First-principles data

| compound | space group | method | result |
|---|---|---|---|
| monoclinic francium osmium oxide (Fr₅OsO₆) | C2/m | r²SCAN | mean electron mass 1.90 m_e |
| elpasolite-type (NH₄)₂NaGaF₆ | - | r²SCAN | mean Bader basin volume (Na) 8.5 Å³; mean Bader basin volume (Ga) 6.3 Å³; mean Bader basin volume (N) 14.6 Å³; mean Bader basin volume (H) 2.2 Å³; mean Bader basin volume (F) 15.0 Å³ |
| Y2Ga3Si | Pmm2 | r²SCAN | mean interband ε2 from 800 to 2500 nm 12 |
| monoclinic magnesium chromium iodide (Mg₃CrI₈) | C2/m | r2SCAN+U+rVV10 | energy of formation -1.0 eV/atom |